| Compound | Symmetry | System | Theory | Density of states within about 0.2 eV of the Fermi energy [states/eV per atom] |
|---|---|---|---|---|
| TaWCo6 | P-6m2 | +1.5% biaxial strain in the (0001) plane, other dimensions held | PBE | 0.936 |